Simulation summary

Q: What does SCAN give for LiY₂AuO₂Te₂ in P-4m2, tetragonal (uniaxial [100] strain of +0.8%)?
A: The volume is 19.5 Å^3/atom.